First-principles data

PBE run on Mg2Pb4S5Se (P3m1) finished: mean electron mass = 0.55 electron masses
PBE run on Al3B2P2As3 (R3m) (remark: doubtful) finished: mean electron mass = 0.15 electron masses
PBEsol run on cubic lead zirconate (Pm-3m) finished: mean electron mass = 0.27 electron masses
PBE run on Pb3HfTi2O9 (P4mm) finished: mean electron mass = 0.97 electron masses
LDA run on Ti2Pd2AlP (R3m) finished: mean electron mass = 0.69 electron masses
LDA run on MgZnSi2N4 (P2_1), under uniaxial strain of -1.5% in the [001] direction finished: mean electron mass = 0.36 electron masses
PBE+D3(BJ) run on SnPtS4 (P3m1), (0001) in-plane biaxial strain of +1.6% finished: mean electron mass = 0.55 electron masses
LDA run on MgAl2S2Se2 (R-3m), (0001) plane strained biaxially by -2.4%, remaining dimensions unchanged finished: mean electron mass = 0.42 electron masses
rVV10 run on BaGeMoO6 (P312) finished: mean electron mass = 0.76 electron masses
PBE run on SnS2O6 (Pa-3) finished: mean electron mass = 0.35 electron masses
PBEsol run on Sr2HfSiO6 (Fm-3m) finished: mean electron mass = 0.68 electron masses
PBE run on K2Sn2PSb (P3m1) (remark: doubtful: the gap is so narrow that the bands may be inverted) finished: mean electron mass = 0.45 electron masses
PBEsol run on MgCdZn2Si2O8 (C2), (010) plane strained biaxially by -1.5%, remaining dimensions unchanged finished: mean electron mass = 0.34 electron masses
GFN1-xTB (tight binding) run on SnSi5C6 (P3m1) finished: mean electron mass = 0.74 electron masses
PBEsol run on cadmium metastannate (CdSnO3) (R3c) finished: mean electron mass = 0.15 electron masses
PBE run on LiAlTi2O6 (P4/mmm) finished: mean electron mass = 0.38 electron masses
PBE run on AlBN2 (P-4m2), +2% biaxial strain in the (100) plane, other dimensions held finished: mean electron mass = 0.42 electron masses
PBEsol run on Li2PbGeS4 (I-4), -1% biaxial strain in the (001) plane finished: mean electron mass = 0.89 electron masses
GLLB-SC run on h-boron nitride (P6_3/mmc), P = 1.5 GPa finished: mean electron mass = 0.61 electron masses
r2SCAN+rVV10 run on titanium dioxide (TiO2) (P2_1/c), same cell size and shape as HfO2 finished: mean electron mass = 1.26 electron masses [experiment: unstrained TiO2 (anatase, I41/amd): electron mass = 1 m_e (smallest effective mass, slightly oxygen-deficient)]
GLLB-SC run on alpha-PbF2 (Pnma), +1.2% biaxial strain in the (001) plane finished: mean electron mass = 0.82 electron masses
PBEsol run on YLiTi2O6 (Pmn21) (remark: doubtful) finished: mean electron mass = 3.15 electron masses
PBE run on SnSi3C4 (Amm2) finished: mean electron mass = 0.30 electron masses
r2SCAN+rVV10 run on LaOBiTe2 (P4/nmm) finished: mean electron mass = 0.14 electron masses
LDA run on half-Heusler TiPtSn (F-43m) finished: mean electron mass = 0.55 electron masses
r2SCAN run on reidite (ZrSiO4) (I41/a), +2% biaxial strain in the (100) plane, other dimensions held (remark: doubtful) finished: mean electron mass = 3.87 electron masses
PBE+D3(BJ) run on chalcopyrite copper aluminum disulfide, under uniaxial strain of +3% in the [100] direction finished: mean electron mass = 0.20 electron masses [experiment: unstrained CuAlS2 (I-42d): electron mass = 0.12 m_e (single crystal, exciton reflectivity analysis)]
LDA run on Cu2PbO2 (C2/c), (010) in-plane biaxial strain of -2.25% finished: mean electron mass = 0.39 electron masses
r2SCAN+D3(BJ) run on CdZnSSe (P3m1) finished: mean electron mass = 0.14 electron masses
PBE run on TiSi2O6 (C2) (remark: doubtful) finished: mean electron mass = 5.52 electron masses
PBE run on Sr2ZrTiO6 (P4/mmm) finished: mean electron mass = 0.61 electron masses
PBE run on Cd3Zn2S5 (R3m), under uniaxial strain of +2% in the [11-20] direction finished: mean electron mass = 0.13 electron masses